Relaxed structures from a DFT study of the aqueous cleavage of the Si-Si bond of Si(SiH3)(OH)2-SiH3 (a cluster model of silicon) by OH⁻; 4 further explicit waters

They can include metastable forms and fragments. Learned potentials proposed many of the starting structures.

The reactants' complex (17 H, 7 O and 3 Si atoms, charge -1, singlet), relaxed in B3LYP-D4 in a continuum of water:
27
pbc="F F F"
O 1.343 -0.268 -1.528
Si -0.194 -0.556 -0.94
O -0.253 -0.651 0.668
Si -1.607 1.178 -1.733
Si -0.835 -2.587 -1.97
O 2.725 1.42 0.125
O -1.194 -2.858 1.804
O 2.032 -0.504 2.013
O 0.803 3.303 0.821
O -0.892 1.522 1.989
H -0.544 -3.547 1.606
H 2.085 2.138 0.35
H -1.816 1.081 -3.207
H -2.96 1.13 -1.106
H -1.054 2.539 -1.469
H -0.035 -3.744 -1.472
H -2.269 -2.895 -1.704
H -0.67 -2.544 -3.452
H 2.514 -1.337 1.901
H 2.622 0.772 0.861
H -0.829 -2.032 1.37
H -1.835 1.694 1.853
H 1.173 -0.627 1.51
H 0.377 3.606 0.004
H 0.137 2.696 1.238
H -0.697 0.669 1.485
H 1.871 0.401 -1.017

The products' complex (17 H, 7 O and 3 Si atoms, charge -1, singlet), relaxed in B3LYP-D4 in a continuum of water:
27
pbc="F F F"
O 1.159 -1.124 1.459
Si 1.191 -0.176 0.095
O 1.849 1.232 0.685
Si 2.733 -1.125 -1.415
Si -2.221 0.828 2.105
O -0.222 0.003 -0.623
O -1.885 -1.988 -0.714
O -1 2.29 -1.558
O -0.492 -3.32 1.2
O 1.383 3.423 -0.916
H 0.598 -1.937 1.41
H 1.758 2.028 0.107
H 2.275 -2.453 -1.922
H 2.934 -0.267 -2.622
H 4.09 -1.347 -0.831
H -2.013 -0.635 2.178
H -0.933 1.543 2.254
H -3.124 1.236 3.214
H -1.077 -2.92 0.504
H -1.8 -2.393 -1.589
H -1.243 -1.2 -0.717
H -0.732 1.387 -1.175
H -1.722 2.603 -0.993
H -2.861 1.192 0.819
H -1.06 -3.422 1.978
H 1.924 3.439 -1.719
H 0.489 3.104 -1.212

An intermediate (17 H, 7 O and 3 Si atoms, charge -1, singlet), relaxed in B3LYP-D4 in a continuum of water:
27
pbc="F F F"
O 0.624 2.005 0.223
Si 0.419 0.335 0.964
O 0.1 -1.342 1.576
Si 1.322 0.938 3.065
Si 1.874 -0.551 -0.681
O -1.266 0.536 0.714
O -2.4 -1.277 -1.026
O -0.251 2.379 -2.284
O -1.623 0.154 -3.298
O -0.584 -3.237 -0.198
H 1.524 2.355 0.29
H -0.588 -1.381 2.258
H 2.571 0.169 3.354
H 0.377 0.596 4.173
H 1.677 2.379 3.246
H 1.208 -0.612 -2.017
H 3.061 0.337 -0.866
H 2.415 -1.918 -0.424
H -1.487 1.424 0.397
H -2.063 -0.616 -0.373
H -1.84 -2.065 -0.846
H -0.828 3.156 -2.254
H 0.072 2.259 -1.347
H -1.888 -0.386 -2.519
H -1.147 0.926 -2.916
H -0.307 -2.582 0.503
H -0.971 -3.98 0.287

An intermediate (17 H, 7 O and 3 Si atoms, charge -1, singlet), relaxed in B3LYP-D4 in a continuum of water:
27
pbc="F F F"
O -0.806 1.254 1.031
Si -0.599 1.504 -0.583
O 0.785 2.334 -0.906
Si -2.414 2.784 -1.316
Si -2.331 -2.344 -0.175
O -0.493 0.062 -1.384
O 1.936 -1.32 -1.211
O 2.9 0.867 0.036
O 1.383 0.077 2.178
O 1.162 -2.523 1.192
H -0.068 0.819 1.529
H -1.12 -0.686 -1.072
H -2.493 4.089 -0.605
H -2.308 3.058 -2.775
H -3.685 2.048 -1.077
H -1.533 -3.155 0.857
H -3.494 -2.007 0.753
H -2.977 -3.545 -0.86
H 1.093 -0.849 -1.4
H 1.715 -1.853 -0.41
H 2.719 0.03 -0.473
H 3.846 1.055 -0.06
H 1.634 1.913 -0.618
H 2.078 0.419 1.564
H 1.665 0.324 3.072
H 1.192 -1.654 1.653
H 0.212 -2.704 1.062
